{"formula": "La2MgNbO6", "sg": "P21/c", "case": "interstitial C", "xc": "DFT (r2SCAN)", "E_bind (single C interstitial) [eV]": -3.12, "excess volume of the cell with one added C atom over the pristine cell [Å3]": 9.2, "net cell magnetic moment change ΔM for one added C atom [Bohr magnetons]": -2}
{"formula": "beta-Ga2Se3", "sg": "Cc", "case": "point defect C_i", "xc": "DFT (r2SCAN)", "E_bind (single C interstitial) [eV]": -3.64, "excess volume of the cell with one added C atom over the pristine cell [Å3]": 14.2, "net cell magnetic moment change ΔM for one added C atom [Bohr magnetons]": 0.00}
{"formula": "BiInO4 (bismuth indium oxide)", "sg": "Cmmm", "case": "point defect C_i", "xc": "DFT (r2SCAN)", "E_bind (single C interstitial) [eV]": 1.72, "excess volume of the cell with one added C atom over the pristine cell [Å3]": 24.2, "net cell magnetic moment change ΔM for one added C atom [Bohr magnetons]": 0.00}
{"formula": "Gd2Si2O7", "sg": "P21/c", "case": "point defect C_i", "xc": "DFT (r2SCAN)", "remark": "with one O atom pushed out of its site, with the framework broken", "E_bind (single C interstitial) [eV]": -5.10}
{"formula": "Hf5Si4 (hafnium silicide)", "sg": "P41212", "case": "point defect C_i", "xc": "DFT (r2SCAN)", "E_bind (single C interstitial) [eV]": -0.48, "excess volume of the cell with one added C atom over the pristine cell [Å3]": 7.1, "net cell magnetic moment change ΔM for one added C atom [Bohr magnetons]": 0.00}
{"formula": "ThFeAsN", "sg": "P4/nmm", "case": "point defect C_i", "xc": "DFT (r2SCAN)", "E_bind (single C interstitial) [eV]": -2.04, "excess volume of the cell with one added C atom over the pristine cell [Å3]": 4.0, "net cell magnetic moment change ΔM for one added C atom [Bohr magnetons]": 0.00}
{"formula": "DyPtBi", "sg": "F-43m", "case": "interstitial C", "xc": "DFT (r2SCAN)", "remark": "4f moments left out", "E_bind (single C interstitial) [eV]": -4.09, "excess volume of the cell with one added C atom over the pristine cell [Å3]": 9.8, "net cell magnetic moment change ΔM for one added C atom [Bohr magnetons]": 0.00}
{"formula": "La5RhGa2 intermetallic", "sg": "Pbam", "case": "point defect C_i", "xc": "DFT (r2SCAN)", "E_bind (single C interstitial) [eV]": -0.09, "excess volume of the cell with one added C atom over the pristine cell [Å3]": 2.4, "net cell magnetic moment change ΔM for one added C atom [Bohr magnetons]": 0.00}